First-principles data

GaN, substitutional Mo on the Ga site (Mo_Ga), charge +1, spin 1, about C3v symmetry, nucleus: Mo with 4 N at 1.97 to 2.02 Å, part of the defect and with the most spin; DD-PBE0 on HSE06 geometries (remark: not checked against measurements); ⁹⁵Mo quadrupolar coupling constant CQ -0.50 MHz